GaInNAs (space group R3m), under 3 GPa by rVV10 -> atomic volume 18.3 Å3/atom
SnSiO₄ (space group Cmmm), fixed GeSiO₄ cell by HSE -> calculated electronic band gap 5.98 eV
InAsN2 (space group P-4m2) by GGA-PBE -> atomic volume 15.1 Å3/atom
rock-salt NbC (space group Fm-3m) by LAK (remark: without LO-TO splitting) -> highest-frequency Γ mode without LO–TO splitting 495 cm-1; vs lab value: zone-centre TO phonon = 17 THz (zone-centre optical mode, TO and LO not distinguished)
Sn₂GeSiO₈ (space group Cmmm), +1.5% uniaxial deformation along [010], cell otherwise fixed by GGA-PBEsol -> average nearest-neighbor distance 1.869 Å, minimum first-shell distance around Sn 2.023 Å, longest center-to-vertex distance in the Sn coordination polyhedron 2.114 Å
ReSeTe, two-dimensional (2D) nanosheet by LDA (remark: without LO-TO splitting) -> highest-frequency Γ mode without LO–TO splitting 259 cm-1
Ba2NbTiO6 (space group P4/mmm), -1% biaxial strain in the (110) plane by SCAN -> calculated electronic band gap 0.00 eV
In3GaBN5 (space group R3m) by GFN1-xTB (tight binding) (remark: without LO-TO splitting) -> highest-frequency Γ mode without LO–TO splitting 1037 cm-1